First-principles data

We ran GGA-PBE on a (11-20) slab of δ′-NbN (space group #194) (4.5 Å slab) and found that its mean distance to the nearest neighbour is 2.036 Å, its distance between the film's outermost nuclei is 2.933 Å and its shortest distance between two atoms is 2.004 Å.

We ran DFT-LDA on the (110) surface of CsCl-type RuSi (space group Pm-3m) (12.3 Å film) and found that its mean distance to the nearest neighbour is 2.453 Å, its distance between the film's outermost nuclei is 10.31 Å and its shortest distance between two atoms is 2.398 Å.

We ran GGA-PBEsol on a (11-20) slab of CuInSSe (space group #156) (6.0 Å slab) and found that its mean distance to the nearest neighbour is 2.373 Å, its distance between the film's outermost nuclei is 4.568 Å and its shortest distance between two atoms is 2.327 Å.

When a (11-20) slab of Ag2PdSn (space group #156) (7.7 Å slab) is calculated with GGA-PBEsol, the mean distance to the nearest neighbour is 2.676 Å, the distance between the film's outermost nuclei is 6.767 Å and the shortest distance between two atoms is 2.596 Å.

When a (100) slab of C54 TiSi2 (7.1 Å slab) is calculated with GGA-PBEsol, the mean distance to the nearest neighbour is 2.450 Å, the distance between the film's outermost nuclei is 5.888 Å and the shortest distance between two atoms is 2.396 Å.

We ran PBE+D3(BJ) on a 2D form of CuSn3O4 (space group #25) (thickness 1 layer) and found that its mean distance to the nearest neighbour is 2.073 Å, its height between the outermost atoms is 2.450 Å, its lattice constant a is 3.951 Å and its lattice constant b is 7.355 Å.

We ran GGA-PBEsol on a (10-10) slab of wurtzite InAs (3.7 Å slab) and found that its mean distance to the nearest neighbour is 2.597 Å, its distance between the film's outermost nuclei is 2.031 Å and its shortest distance between two atoms is 2.597 Å.

We ran GGA-PBEsol on the (11-20) surface of GeSiCSn (space group R3m) (7.5 Å film) and found that its mean distance to the nearest neighbour is 2.052 Å, its distance between the film's outermost nuclei is 6.772 Å and its shortest distance between two atoms is 1.793 Å.

When a (001) slab of CaI2 (space group #58) (9.1 Å slab) is calculated with r²SCAN, the mean distance to the nearest neighbour is 3.040 Å, the distance between the film's outermost nuclei is 7.362 Å and the shortest distance between two atoms is 3.007 Å.

When a (001) slab of alpha-NaVO3 (space group #15) (11.1 Å slab) is calculated with GGA-PBEsol, the mean distance to the nearest neighbour is 1.807 Å, the distance between the film's outermost nuclei is 9.926 Å and the shortest distance between two atoms is 1.620 Å.

We ran GGA-PBEsol on a (010) slab of ordered GaAs0.8Sb0.2 (space group #8) (8.2 Å slab) and found that its mean distance to the nearest neighbour is 2.457 Å, its distance between the film's outermost nuclei is 6.984 Å and its shortest distance between two atoms is 2.421 Å.

When a (0001) film of LaAu3 (about 7 Å thick, with Ag for the outermost La) is calculated with GGA-PBEsol, the mean distance to the nearest neighbour is 2.832 Å, the height between the outermost atoms is 4.342 Å and the distance from a replaced site to the nearest atom of the rest of the film is 2.779 Å.

We ran r²SCAN on a (10-11) slab of GeSb2Se2Te2 (space group #166) (3.5 Å slab) and found that its mean distance to the nearest neighbour is 2.765 Å, its distance between the film's outermost nuclei is 3.664 Å and its shortest distance between two atoms is 2.702 Å.

We ran PBE+D3(BJ) on a 2D form of NbSTe (space group #160) (thickness 1 layer) and found that its mean distance to the nearest neighbour is 2.574 Å, its height between the outermost atoms is 3.377 Å and its lattice constant a is 3.478 Å.

When a (10-10) slab of TiAl (space group #164) (10.2 Å slab) is calculated with GGA-PBE, the mean distance to the nearest neighbour is 2.754 Å, the distance between the film's outermost nuclei is 8.281 Å and the shortest distance between two atoms is 2.723 Å.

We ran GGA-PBE on the (010) surface of CaLa5 (space group C2/m) (5.6 Å film) and found that its mean distance to the nearest neighbour is 3.581 Å, its distance between the film's outermost nuclei is 3.952 Å and its shortest distance between two atoms is 3.440 Å.